Simulation summary

We ran rev-vdW-DF2 on an ordered monolayer of the sulfonic acid C8H18O3S (R-SO3H → RSO3* + ½ H2, R = octyl) on bare Ru(0001) (3.17 molecules per nm², 1 per cell) (remark: not checked against measurements) and found that its SAM formation energy per molecule vs the unfunctionalized surface and gas-phase precursor (negative if exothermic) is -2.27 eV, its area-normalised energy of reaction between the uncoated substrate and the vapour (negative when exothermic) is -7.2 eV/nm² and its work function of the bare surface is 5.38 eV.

When an ordered monolayer of the amine C8H19N (R-NH2 → RNH2*, R = octyl) on clean W(110) single-crystal surface (4.04 molecules per nm², 2 per cell) is calculated with rev-vdW-DF2 (remark: not checked against measurements), the SAM formation energy per molecule vs the unfunctionalized surface and gas-phase precursor (negative if exothermic) is -1.73 eV, the area-normalised energy of reaction between the uncoated substrate and the vapour (negative when exothermic) is -7.0 eV/nm² and the work function of the bare surface is 5.07 eV.

When an ordered monolayer of the sulfonic acid C4H10O3S (R-SO3H → RSO3* + H*, R = butyl, H* on a surface anion) on clean α-Al2O3(0001) surface (3.41 molecules per nm², 2 per cell) is calculated with optB88-vdW on rev-vdW-DF2 geometries (remark: not checked against measurements), the SAM formation energy per molecule vs the unfunctionalized surface and gas-phase precursor (negative if exothermic) is -3.47 eV.

When an ordered monolayer of the thiol C6H5F9S (R-SH → RS* + H*, R = 1H,1H,2H,2H-perfluorohexyl, H* on a surface anion) on clean (-111) surface of monoclinic HfO2 (3.44 molecules per nm², 3 per cell) is calculated with optB88-vdW on rev-vdW-DF2 geometries (remark: not checked against measurements; protons moved, so the layer isn't quite the equation's product), the SAM formation energy per molecule vs the unfunctionalized surface and gas-phase precursor (negative if exothermic) is -2.05 eV.

When an ordered monolayer of the alkyne C20H38 (R-C≡CH → RCC* + ½ H2, R = octadecyl) on clean Cu(100) single-crystal surface (5.26 molecules per nm², 2 per cell) is calculated with BEEF-vdW on rev-vdW-DF2 geometries (remark: not checked against measurements), the SAM formation energy per molecule vs the unfunctionalized surface and gas-phase precursor (negative if exothermic) is -1.53 eV and the work function of the bare surface is 4.74 eV.

We ran optB88-vdW on rev-vdW-DF2 geometries on an ordered monolayer of the alkyne C6H10 (R-C≡CH → RCC* + ½ H2, R = butyl) on bare Mo(110) (4.77 molecules per nm², 1 per cell) (remark: not checked against measurements) and found that its SAM formation energy per molecule vs the unfunctionalized surface and gas-phase precursor (negative if exothermic) is -3.56 eV.

We ran optB88-vdW on rev-vdW-DF2 geometries on an ordered monolayer of the thiol C11H24S (R-SH → RS* + H*, R = undecyl, H* on a surface anion) on pristine (101) face of TiO2 in the anatase structure (2.58 molecules per nm², 1 per cell) (remark: not checked against measurements; protons moved, so the layer isn't quite the equation's product) and found that its SAM formation energy per molecule vs the unfunctionalized surface and gas-phase precursor (negative if exothermic) is -2.11 eV.

When an ordered monolayer of the carboxylic acid C7H6O2 (R-COOH → RCOO* + ½ H2, R = phenyl) on clean Co(0001) single-crystal surface (3.81 molecules per nm², 2 per cell) is calculated with rev-vdW-DF2 (remark: not checked against measurements), the SAM formation energy per molecule vs the unfunctionalized surface and gas-phase precursor (negative if exothermic) is -1.36 eV, the area-normalised energy of reaction between the uncoated substrate and the vapour (negative when exothermic) is -5.2 eV/nm² and the work function of the bare surface is 5.23 eV.